Calculated properties

Cl-terminated Si(100)-(2×1), one Cl per dimer atom, etch step Cl2(g) → Cl (held as an anion, near the surface but with no covalent bond to it) + Cl (on the site's own Si and its neighbour Ge), with the surface's Si-Ge (the named bond) parted (the first reaction of Cl2 near the Si-Ge dimer bond of (*Ge)2(*GeCl)SiCl; Ge in place of three of the site's Si neighbours), 1.18 nm² cell
functional: HSE06-D3(BJ)//r2SCAN+rVV10 with a ωB97M-V cluster correction
remark: not checked against measurements
initial-state adsorption energy E_ads (negative values indicate binding): -0.18 eV
reaction energy relative to the separated reactants: 0.31 eV

(100)-oriented Si0.5Ge0.5 with a 2×1 surface whose dimer atoms each carry one H, etch step (*Si)SiF3 + HF(g) → *SiH + SiF4(g) (HF breaking the last Si-Si back bond; once the site has reacted with 2 HF), at the Si that starts bonded to F at 1.58, F at 1.59, F at 1.59 and Si at 2.33 Å, whose 2.33 Å bond breaks, 1.22 nm² cell
functional: HSE06-D3(BJ)//r2SCAN+rVV10 with a CCSD(T) cluster correction
remark: not checked against measurements; one random arrangement of the alloy
binding energy of the reactant to the surface (negative if bound): -0.21 eV

SnF4(001) facet, ligand transfer F* + Al(CH3)3 → CH3* + AlF(CH3)2, which hands CH3 to a top Sn atom (originally bonded to 6 F), 1.65 nm² cell
functional: HSE06-D3(BJ)//r2SCAN+rVV10
remark: not checked against measurements; its electronic state is in doubt
initial-state adsorption energy E_ads (negative values indicate binding): -0.50 eV

amorphous SiO2 with 4.1 OH per nm², reaction O-H* + InMe3 → O-InMe2* + CH4 (first ligand exchange), 1.45 nm² cell
functional: RPBE//r2SCAN+rVV10
remark: not checked against measurements; one patch of a glass that a learned potential made
initial-state adsorption energy ΔE_ads (negative if energetically favourable): 0.01 eV
reaction energy with reactants and products at infinite separation: -1.32 eV
ΔE (separated reactants → adsorbed products, before desorption): -1.29 eV
ΔE_des (gaseous product): -0.02 eV

clean AlN(10-10) surface, etch step Br2(g) → Br (on 1 Al and 1 N) + Br (on 1 Al) (Br2 breaking its Br-Br bond), 0.93 nm² cell
functional: rev-vdW-DF2//r2SCAN+rVV10
remark: not checked against measurements
binding energy of the reactant to the surface (negative if bound): -1.58 eV
product energy relative to the separated reactants: -2.49 eV

hydroxylated wurtzite ZnO(0001) surface with a bridging OH density of 5.6 nm⁻², reaction O-H* + SnMe(NMe2)3 → O-SnMe(NMe2)2* + HNMe2 (first ligand exchange), 1.08 nm² cell
functional: rev-vdW-DF2//r2SCAN+rVV10
remark: not checked against measurements; the polar slab has an unscreened field
binding energy before reaction (negative if bound): -1.62 eV
energy of the separated products relative to the separated reactants: -1.41 eV
reaction energy ΔE, separated reactants → adsorbed products (before desorption): -1.82 eV
energy required to desorb the gaseous product: 0.41 eV

otherwise hydrogen-terminated Ge(001) 2x1 surface, reaction Ge2H6(g) → GeH3* + GeH3* (dissociative adsorption) at the two atoms of one dimer (bare Ge and bare Ge), 2.56 nm² cell
functional: r2SCAN+rVV10
remark: not checked against measurements
binding energy before reaction (negative if bound): -0.54 eV
energy change from the separated reactants to the product, at the best site located: -2.13 eV

clean AlAs(110), reaction CBr4(g) → CBr3* + Br* (dissociative adsorption; CBr3 goes to the As atom and Br to the Al atom) at two bonded surface atoms (bare Al and bare As), 1.36 nm² cell
functional: RPBE//r2SCAN+rVV10
remark: not checked against measurements
binding energy before reaction (negative if bound): 0.31 eV
reaction energy from separated reactants to product: -1.31 eV

(0001) face of beta-Si3N4 carrying 6.0 NH2 and 6.0 NH groups per square nanometer, etch step (*N)2(*NH)SiBr + H2O(g) → (*N)2SiBr(OH)···*NH2 (H2O adding across the Si-N back bond (to *NH)), 1.50 nm² cell
functional: HSE06-D3(BJ)//r2SCAN+rVV10 with a ωB97M-V cluster correction
remark: not checked against measurements
binding energy of the reactant to the surface (negative if bound): -0.47 eV

otherwise H-terminated 4H-SiC(000-1) with bilayer steps, reaction SiCl3CH3(g) → SiCl2CH3* + Cl* (dissociative adsorption; SiCl2CH3 goes to the C atom and Cl to the Si atom) at an atom of a step's edge and a top atom bonded to it (bare Si and bare C), 2.62 nm² cell
functional: RPBE//r2SCAN+rVV10
remark: not checked against measurements
binding energy before reaction (negative if bound): 0.15 eV
reaction energy from separated reactants to product: -1.79 eV

Si(001)-(2×1) with H on the surrounding sites and one subsurface Sb atom right under the reaction site, reaction Si2H6(g) → SiH3* + SiH3* (dissociative adsorption) at the two atoms of one dimer (bare Si and bare Si), 2.36 nm² cell
functional: rev-vdW-DF2//r2SCAN+rVV10
remark: not checked against measurements
binding energy before reaction (negative if bound): -0.43 eV
reaction energy from separated reactants to product: -1.65 eV

unmodified (001) face of monoclinic-phase HfO2, etch step *Hf + *OH + HBr(g) → *Hf-Br + H2O(g) (HBr turning OH into H2O; once the site has reacted with 1 HBr), 1.06 nm² cell
functional: RPBE//r2SCAN+rVV10
remark: not checked against measurements; the reference surface relaxed to a lower form; the surface is metastable, as it has a lower form
initial-state adsorption energy E_ads (negative values indicate binding): -0.01 eV
ΔE (separated reactants → separated products): -0.11 eV
reaction energy before product desorption, relative to the separated reactants: -0.18 eV
E_des(product): 0.08 eV

fluorinated α-Al2O3(0001) with 15.3×10¹⁴ F/cm², ligand transfer F* + NbCl5 → Cl* + NbFCl4, which hands Cl to a top Al atom (originally bonded to 3 O and 3 F), 1.37 nm² cell
functional: r2SCAN+rVV10
remark: not checked against measurements
initial-state adsorption energy E_ads (negative values indicate binding): -0.37 eV
net reaction energy including product desorption, relative to the separated reactants, for the lowest-energy surface form found: 0.90 eV

pristine Au(111) surface, reaction MoO2Cl2 → MoO2Cl* + Cl* (dissociative adsorption), 1.16 nm² cell
functional: rev-vdW-DF2//r2SCAN+rVV10
remark: not checked against measurements
binding energy before reaction (negative if bound): -0.42 eV
reaction energy from separated reactants to product: -0.09 eV